Calculated properties

- CH2 adsorbed on bare TiSi2(001), Strukturbericht type C54, coverage 0.64 per nm², intact: optB88-vdW (remark: the thin slab distorts; the surface is metastable, as it has a lower form) shortest interfacial C-Si bond, adsorbate C to substrate Si 1.95 Å
- CH2CC adsorbed on Si-terminated IrSi(011) (axes b < a < c): rev-vdW-DF2 nearest-neighbour C_ads–Si_surf distance 1.80 Å, nearest-neighbour C_ads–Ir_surf distance 2.10 Å, longest carbon-carbon bond length in the adsorbate 1.45 Å, C-H bond length of the adsorbed species 1.09 Å
- CH2CH surface species on a CoSi2(111) slab with silicon termination: rev-vdW-DF2 nearest-neighbour C_ads–Si_surf distance 1.85 Å, nearest-neighbour C_ads–Co_surf distance 2.02 Å, C-H bond length of the adsorbed species 1.10 Å, adsorbate C–C bond length 1.44 Å
- CH2CCH adsorbed on the Ni/Si-terminated NiSi(111) surface: rev-vdW-DF2 nearest-neighbour C_ads–Si_surf distance 1.88 Å, nearest-neighbour C_ads–Ni_surf distance 2.21 Å, maximum C–H bond distance in the adsorbate 1.10 Å, longest carbon-carbon bond length in the adsorbate 1.52 Å
- CH(ads) on Si-terminated WSi2(112), tetragonal phase: rev-vdW-DF2 (remark: the surface itself rearranges) nearest-neighbour C_ads–Si_surf distance 1.82 Å, nearest-neighbour C_ads–W_surf distance 2.29 Å, C-H bond length of the adsorbed species 1.09 Å
- CH on Si-precovered Ir(111) (16.5 Si/nm²), 1.03 nm² cell: rev-vdW-DF2 (remark: the surface itself rearranges; the layer rearranges into a lower form than its reference; the layer has a lower arrangement that the search missed; the layer is metastable) nearest-neighbour C_ads–Si_surf distance 1.89 Å, C-H bond length of the adsorbed species 1.10 Å
- HCO adsorbed on tetragonal MoSi2(110) with mixed Mo/Si termination: rev-vdW-DF2 nearest-neighbour C_ads–Si_surf distance 1.87 Å, nearest-neighbour C_ads–Mo_surf distance 2.17 Å, nearest-neighbour O_ads–Si_surf distance 1.84 Å, nearest-neighbour O_ads–Mo_surf distance 2.19 Å, C-H bond length of the adsorbed species 1.10 Å, C-O bond length of the adsorbed species 1.41 Å
- CNH2 surface species on a NiSi2(111) slab with silicon termination: rev-vdW-DF2 nearest-neighbour C_ads–Si_surf distance 1.95 Å, nearest-neighbour C_ads–Ni_surf distance 2.33 Å, C-N bond length of the adsorbed species 1.36 Å, N-H bond length of the adsorbed species 1.02 Å
- CH3CC adsorbed on the Co/Si-terminated CoSi(100) surface: rev-vdW-DF2 nearest-neighbour C_ads–Si_surf distance 1.83 Å, nearest-neighbour C_ads–Co_surf distance 1.97 Å, longest carbon-carbon bond length in the adsorbate 1.47 Å, C-H bond length of the adsorbed species 1.10 Å
- CH3CH2CH2CH on Si-terminated HfSi(210) (b < c < a setting): rev-vdW-DF2 nearest-neighbour C_ads–Si_surf distance 1.91 Å, nearest-neighbour C_ads–Hf_surf distance 2.33 Å, nearest-neighbour H_ads–Hf_surf distance 2.13 Å, longest carbon-carbon bond length in the adsorbate 1.53 Å, C-H bond length of the adsorbed species 1.15 Å
- CH3CH2CH2 on Si-terminated TiSi(210) (b < c < a setting): rev-vdW-DF2 nearest-neighbour C_ads–Si_surf distance 2.08 Å, nearest-neighbour C_ads–Ti_surf distance 2.49 Å, nearest-neighbour H_ads–Ti_surf distance 2.01 Å, longest carbon-carbon bond length in the adsorbate 1.54 Å
- Pt(cyclo[C(CH2)CHCHCHCH])(CH3)3 adsorbed on Si-terminated PtSi(011) (axes b < a < c): rev-vdW-DF2 (remark: a pose with a barely broken bond is lower; some starts fell apart, so it may be short-lived) nearest-neighbour C_ads–Si_surf distance 1.94 Å, maximum Pt–C bond distance in the adsorbate 2.39 Å, longest carbon-carbon bond length in the adsorbate 1.48 Å
- cyclo[CH2CH2CH2CH2CH2CH] on Ru/Si-terminated RuSi(110) in the CsCl structure type: rev-vdW-DF2 nearest-neighbour C_ads–Si_surf distance 1.98 Å, longest carbon-carbon bond length in the adsorbate 1.53 Å
- cyclo[CH2CH2CH2CH2CH] adsorbed on Si-terminated TaSi2(10-12): rev-vdW-DF2 nearest-neighbour C_ads–Si_surf distance 1.94 Å, nearest-neighbour C_ads–Ta_surf distance 2.71 Å, nearest-neighbour H_ads–Ta_surf distance 2.09 Å, C-H bond length of the adsorbed species 1.15 Å, longest carbon-carbon bond length in the adsorbate 1.57 Å
- cyclo[CH2CH2CH2CH2CH2CH] adsorbed on Si-terminated Mo3Si(110): rev-vdW-DF2 nearest-neighbour C_ads–Si_surf distance 1.96 Å, longest carbon-carbon bond length in the adsorbate 1.54 Å
- CH3CH2CH adsorbed on Si-terminated ZrSi2(021) (axes c < a < b): rev-vdW-DF2 nearest-neighbour C_ads–Si_surf distance 1.83 Å, nearest-neighbour C_ads–Zr_surf distance 2.40 Å, maximum C–H bond distance in the adsorbate 1.11 Å, longest carbon-carbon bond length in the adsorbate 1.53 Å